Q: What does rev-vdW-DF2 give for the reaction Co(CH3CH(CH2)NC(CH3)NCH(CH3)CH3)* → Co* + CH3CH(CH2)NC(CH3)NCH(CH3)CH3* on Co/Si-terminated CoSi(100) precovered with 15.4 Si per nm² (1.56 nm² cell) (remark: this method missed its lab check on clean surfaces' barriers; the surface itself rearranges; the layer rearranges into a lower form than its reference; an adsorbed state may be short-lived; the layer is metastable)?
A: The reverse activation energy relative to the separately adsorbed products is 1.56 eV.

Q: What does DFT (r2SCAN) give for antimony diffusion by exchange with a vacancy in TiSi2 (titanium disilicide) (Fddd) (substitutional on the Si site, paired with a Si vacancy, a < b < c setting, chemical potentials limited by the elemental phases or spontaneous vacancy formation, competing compounds neglected) (remark: this method missed its lab check; diffusion in real samples may be far faster)?
A: The activation energy of diffusion with equilibrium vacancies, Ti-rich is 2.10 eV and the activation energy of diffusion with equilibrium vacancies, Si-rich is 2.89 eV.

Q: What does r²SCAN molecular dynamics give for one impact of a neutral 5 eV F atom on free monolayer of h-BN (incident along the normal, on a line that passes 0.71 Å from B at the top and 0.73 Å from N at the top, slab at 0 K, depths below the host's highest atom, negative above it) (remark: one trajectory, not a mean)?
A: The kinetic energy of the target slab 1.2 fs into the simulation is 0.00 eV, the kinetic energy of the target slab 9.6 fs into the simulation is 0.02 eV, the kinetic energy of the target slab 17.8 fs into the simulation is 0.08 eV, the kinetic energy of the target slab 27.7 fs into the simulation is 2.02 eV, the kinetic energy of the target slab 33.8 fs into the simulation is 4.10 eV and the kinetic energy of the target slab 74.4 fs into the simulation is 2.58 eV.

Task: estimate the hybrid DFT (HSE06) result for the (Si_{C} + Sc_{Si}) complex in 4H-carborundum (most stable configuration of each charge state) (remark: a charge isn't stable at this strain; not checked against measurements).
Answer: change in defect formation energy at -1.5% volumetric strain under hydrostatic deformation, charge state +1, Fermi level at the VBM 384 meV, change in defect formation energy at +1.5% volumetric strain under hydrostatic deformation, charge state +1, Fermi level at the VBM -382 meV, formation enthalpy change of the defect in charge state +1 with +2% equibiaxial strain in the (001) plane, Fermi energy at the valence-band edge -722 meV and formation energy at +1% strain under [100] uniaxial stress relative to the unstrained crystal, charge state +1, energetically most favourable orientation, Fermi level at the valence band maximum -243 meV

Q: What does rev-vdW-DF2 give for adsorbed SiHCl3 on the Si-terminated tetragonal-phase MoSi2(112) slab with a preadsorbed C6H6 coverage of 1.8 nm⁻² (in-plane cell area 1.65 nm²) (remark: this method missed its lab check on clean surfaces; the clean surface's cell may differ in width)?
A: The adsorption energy relative to that on the clean surface (positive = destabilized) is -0.21 eV.

Task: estimate the DFT (r2SCAN) result for the (Te_{As} + N_{As}) complex in GaAs (gallium(III) arsenide) (charge +1, Cs symmetry, atom: the defect's N, with 4 Ga as neighbours).
Answer: highest local vibrational mode (LVM) frequency with only this atom allowed to move 469 cm-1, Einstein wavenumber along the intermediate principal axis (all other atoms fixed) 433 cm-1 and single-atom vibrational frequency in the softest direction with all other atoms frozen 429 cm-1

Task: estimate the ωB97M-V//ωB97X-D3(BJ) result for IrH(CO)4 + HI → IrI(CO)4 + H2 (gas-phase protonolysis) (remark: this method missed its lab check on transition metals' reaction enthalpies).
Answer: enthalpy of reaction at 298 K -24.5 kJ/mol, reaction Gibbs energy ΔrG at 100 °C and 1 bar -13.2 kJ/mol, reaction Gibbs energy ΔrG at 200 °C and 1 bar -10.1 kJ/mol, reaction Gibbs energy ΔrG at 300 °C and 1 bar -7.1 kJ/mol and reaction Gibbs energy ΔrG at 400 °C and 1 bar -4.3 kJ/mol

Task: estimate the hybrid DFT (HSE06) result for an O atom (bonded to 3 Al at 1.76 to 1.79 Å; 4.6 Å from the defect's centre; 3.4 Å into the amorphous Al2O3 from the interface) at an O vacancy (charge 0; 5.1 Å into the amorphous Al2O3 from the interface) in a stack of non-crystalline HfO2 layer over a non-crystalline Al2O3 underlayer (remark: one small model of the interface).
Answer: IAO atomic charge of oxygen in the electronic ground state -0.91 e

Task: estimate the r²SCAN+rVV10 + harmonic transition-state theory on rescaled rev-vdW-DF2 geometries and vibrations result for the inward S diffusion step at the Ti5Si3(0001) surface terminated by Si and Ti (S areal density 2.1 nm⁻², from the energetically preferred site in the top 2.15 Å to that 2.15–4.3 Å below the surface) (remark: not checked against measurements; the slab may have a lower magnetic state).
Answer: log₁₀[k(200 °C)/s⁻¹] -27.7, log₁₀[k(300 °C)/s⁻¹] -20.6 and log₁₀[k(400 °C)/s⁻¹] -15.6

Q: What does r²SCAN molecular dynamics give for the recoil ejection of Si2HCl3 from the surface of pristine Si(100) in the p(2×2) buckled-dimer reconstruction after an uptake of 6.8 HCl nm⁻² (single 23.22 eV recoil event, entire Si2HCl3 fragment knocked perpendicularly away from the surface, initially held by 2 Si–Si bonds with its Si atom 3.16 Å lower than the highest atom, lateral cell area 1.18 nm², 0 K)?
A: The normal kinetic energy of Si2HCl3 at 75.73 fs is 15.60 eV, the normal kinetic energy of Si2HCl3 at 87.21 fs is 15.53 eV and the normal kinetic energy of Si2HCl3 at 101.1 fs is 12.41 eV.

Q: What does transition-state theory with Eckart tunneling on r²SCAN-D4//ωB97X-D3(BJ) give for the gas-phase abstraction Rh(C2H4)2(acac) + Cl → Rh(CH3C(O)CHC(CH2)O)(C2H4)2 + HCl (acac: acetylacetonate) (remark: not checked against measurements; a lower saddle may exist; the pair may be trapped as a complex)?
A: The log10(k∞/cm³ molecule⁻¹ s⁻¹) at 100 °C is -9.4, the log10(k∞/cm³ molecule⁻¹ s⁻¹) at 200 °C is -9.4, the log10(k∞/cm³ molecule⁻¹ s⁻¹) at 300 °C is -9.3 and the log10(k∞/cm³ molecule⁻¹ s⁻¹) at 400 °C is -9.3.

Task: estimate the r²SCAN+rVV10 result for perovskite SrZrO3 with 1 Al and 1 Ta both substituting for Zr per 8 formula units (most favorable arrangement found, cell and ions relaxed, space group P-1, referred to pseudo-cubic axes a ≤ b ≤ c) (remark: not checked against measurements).
Answer: cell length a 4.046 Å, lattice constant b 4.047 Å, lattice constant c 4.055 Å, cell volume divided by the number of formula units 66.39 Å3, mean interoctahedral B–X–B bond angle 160.9 ° and largest departure of a unit-cell angle from 90° 0.1 °